First-principles data

| crystal | method | remark | reaction energy relative to isolated adsorbed species, without coadsorbate interactions [eV] |
|---|---|---|---|
| dissociation of adsorbed CH3CH2CH2C into adsorbed CH3CH2CHC and H on Ru(10-11) | r²SCAN+rVV10//rev-vdW-DF2 | not checked against measurements | -0.10 |
| elementary step CH2N* + * → CH2* + N* on Mo3Si(110) with Si termination | rev-vdW-DF2 | not checked against measurements | 0.39 |
| CH2N* → CH2* + N* on Al/Co-terminated CoAl(110) | RPBE//rev-vdW-DF2 | not checked against measurements | 0.49 |
| dissociation of adsorbed MoOF4 into adsorbed MoF4 and O on Mo(110) | RPBE//rev-vdW-DF2 | this method puts whole depositions too far uphill | -0.93 |